Simulation summary

HSE12s gives half-Heusler PdSnZr a theoretical E_gap of 0.5 eV.
r²SCAN gives MgPbS4SnZn in P2/m (+2.4% strain applied along the [010] axis) a V/N of 21 Å^3/atom.
GGA-PBEsol predicts that BiIn2P in P3m1 has a lowest optical-branch frequency at the BZ center (negative for an imaginary mode) of 15.52 cm⁻¹.
EAM (force field) predicts that Al3CuNiPtZr3 in P-6 (remark: without LO-TO splitting) has a highest optical phonon frequency at Γ of 322 cm⁻¹.